Relaxed structures from a DFT study of the reaction SiHCl3* → SiHCl2* + Cl* on Ni-terminated δ-Ni2Si(100) (axes b < a < c) precovered with 5.7 CO per nm²

They can include metastable forms and reference structures, such as a clean host or a free molecule. Learned potentials proposed many of the starting structures, and made any amorphous part.

A slab (C6Ni48O6Si24), relaxed in rev-vdW-DF2 with the first 32 atoms held:
84
Lattice="10.2355 0 0 -0.551 10.2207 0 0 0 22.5" pbc="T T F"
Ni 0.311 1.679 6
Ni 7.85 4.234 6
Ni 5.154 6.789 6
Ni 2.457 9.344 6
Ni 4.737 0.949 6.646
Ni 2.041 3.504 6.646
Ni 9.58 6.059 6.646
Ni 6.883 8.614 6.646
Si 9.008 0.055 6.872
Si 6.311 2.61 6.872
Si 3.615 5.165 6.872
Si 0.918 7.72 6.872
Si 2.542 1.332 7.232
Si -0.155 3.887 7.232
Si 7.384 6.443 7.232
Si 4.687 8.998 7.232
Ni 8.507 2.226 7.459
Ni 5.81 4.782 7.459
Ni 3.114 7.337 7.459
Ni 0.417 9.892 7.459
Ni 6.777 0.401 8.104
Ni 4.081 2.956 8.104
Ni 1.384 5.511 8.104
Ni 8.923 8.067 8.104
Ni 0.762 2.154 8.508
Ni 8.3 4.709 8.508
Ni 5.604 7.264 8.508
Ni 2.907 9.819 8.508
Ni 9.268 0.329 9.154
Ni 6.571 2.884 9.154
Ni 3.874 5.439 9.154
Ni 1.178 7.994 9.154
Si 5.003 1.229 9.305
Si 2.3 3.789 9.318
Si 9.851 6.333 9.318
Si 7.148 8.895 9.305
Si 6.051 5.048 9.736
Si 3.359 7.596 9.735
Si 0.67 10.147 9.736
Si 8.729 2.461 9.801
Ni 2.795 1.604 9.896
Ni 0.081 4.136 9.913
Ni 7.642 6.71 9.896
Ni 4.915 9.238 9.897
Ni 7.161 0.806 10.562
Ni 1.878 6.033 10.593
Ni 4.567 3.465 10.666
Ni 9.404 8.58 10.666
Ni 0.33 1.609 11.066
Ni 7.779 4.249 11.066
Ni 5.078 6.724 11.088
Ni 2.396 9.265 11.088
Ni 4.678 0.883 11.506
Ni 1.986 3.452 11.526
Ni 9.531 6.001 11.526
Ni 6.821 8.552 11.506
Si 3.521 5.069 12.139
Si 0.827 7.621 12.139
Si 2.492 1.264 12.162
Ni 8.455 2.171 12.216
Si 6.213 2.511 12.164
Si 10.026 3.83 12.234
Si 7.319 6.389 12.162
Si 4.637 8.945 12.197
Si 8.363 10.172 12.164
Ni 5.774 4.748 12.62
Ni 3.075 7.296 12.622
Ni 0.385 9.854 12.62
Ni 1.304 5.427 12.884
Ni 6.715 0.335 12.951
Ni 3.969 2.848 12.993
Ni 8.821 7.949 12.993
C 5.951 4.978 14.367
C 3.153 7.378 14.385
C 0.605 10.044 14.367
C 6.645 0.261 14.717
C 3.804 2.59 14.738
C 8.572 7.771 14.738
O 6.051 5.126 15.503
O 3.209 7.438 15.533
O 0.748 10.151 15.503
O 6.601 0.215 15.865
O 3.694 2.404 15.867
O 8.393 7.651 15.867
